Nb3MoRu4 [Pmmm, No. 47], P = 20 GPa by DFT (PBEsol) => DOS near E_F (about ±0.2 eV) 1.222 states/eV per atom
ZrSnSe4, 2D sheet, uniaxially strained in-plane by -1.2%, normal to a shortest lattice vector by DFT (PBEsol) => DOS near E_F (about ±0.2 eV) 0.217 states/eV per atom